DFT results

B3LYP-D4/C-PCM run on the second intermediate in the aqueous cleavage of the In-O bond of InCl2(H2O)-OIn(OH)2(H2O) (a cluster model of In2O3) by H2O2 (keeping its O-O bond), 3 further explicit waters, etchant at 1 mol/L, a path on which the metal first binds the new group; at this point: with the bond whole and a new group other than water on the metal finished: In–O distance to the leaving group = 2.175 angstrom
rev-vdW-DF2 run on surface reaction H2O* + I* ⟶ HI* + OH* on the Si/Ti-terminated Ti5Si3(0001) slab (remark: this method missed its lab check; the program warned about an electronic state; only an estimate, as no saddle converged) finished: activation barrier with respect to the separately adsorbed reactants = 1.45 eV
r2SCAN+rVV10//rev-vdW-DF2 run on Al(C2H5)Cl2 adsorbate on Al/Cu-terminated η2-CuAl(001) slab (axes b < c < a) (remark: the same calculation in rev-vdW-DF2 missed its lab check on binding energies) finished: G_ads (harmonic), 10 Pa, 200 °C = -0.95 eV, G_ads (harmonic), 10 Pa, 300 °C = -0.67 eV, G_ads (harmonic), 10 Pa, 400 °C = -0.40 eV
r2SCAN molecular dynamics run on pristine Ge(100) in the p(2×2) buckled-dimer reconstruction after an uptake of 0.8 HBr nm⁻², recoil ejection of GeBr from the surface, 7.327 eV of recoil energy imparted along the outward normal to the entire GeBr moiety, attached via 3 Ge–Ge bonds with its Ge lying 2.23 Å beneath the topmost atom, 1.28 nm² simulation cell, 0 K, single run finished: kinetic energy of GeBr along the surface normal at t = 181.19 fs = 1.12 eV, kinetic energy of GeBr along the surface normal at t = 225.19 fs = 0.89 eV, kinetic energy of GeBr along the surface normal at t = 275.79 fs = 0.72 eV
LAK on r2SCAN geometries run on amorphous In-Ga-O with In:Ga = 1:5, O atom (bonded to 3 Ga; 3.51 Å from the defect) at an O vacancy (charge +2; the missing O was bonded to 3 Ga; nearest metals Ga at 1.7 Å, Ga at 2.1 Å, Ga at 2.2 Å, Ga at 2.5 Å and Ga at 3.3 Å) (remark: such values missed their lab check; a learned potential made the glass) finished: nuclear quadrupole coupling constant C_Q of ¹⁷O = 4.49 MHz
hybrid DFT (HSE06) run on diamond cubic Si (Fd-3m), Al on Si's site next to Au on Si's site, charge 0, spin 1, about C3v symmetry, nucleus: Si with 4 Si at 2.36 to 2.37 Å, 5.78 Å from the atom with the most spin, mean of 3 alike (remark: the ground state is unsure) finished: net spin within the atom's Voronoi cell = 0.020 electrons, s-orbital spin population in the atom's PAW sphere = 0.001 electrons, p contribution to the site's PAW-sphere spin magnetisation = 0.009 electrons, integrated d spin density inside the atomic PAW sphere = 0.001 electrons
r2SCAN+rVV10 run on a shorted capacitor of tetragonal (P4mm) BaTiO3 (001) between Pt(001) electrodes, 17 cation planes thick, ending in BaO, fcc Pt strained to fit the film, abrupt single-domain model, with Ca in place of all the outermost cations at its top interface, polarized away from the top interface, reached by spontaneous reversal from the opposite polarity (remark: not checked against measurements) finished: out-of-plane electric field in the film (negative when opposite to the polarization) = 0.7 MV/cm
LAK on r2SCAN geometries run on amorphous In-Ga-O with In:Ga = 1:1, O atom (bonded to 3 In and 1 Ga; 3.30 Å from the defect) at interstitial H (charge -1; as a hydroxyl; nearest metals Ga at 2.3 Å, Ga at 2.6 Å, In at 2.6 Å, Ga at 2.6 Å and In at 2.7 Å) (remark: such values missed their lab check; a learned potential made the glass; metals trap two of the electrons, and in HSE06 such forms are almost never as stable as charge +1; includes a lasting rearrangement of the glass) finished: nuclear quadrupole coupling constant C_Q of ¹⁷O = 1.68 MHz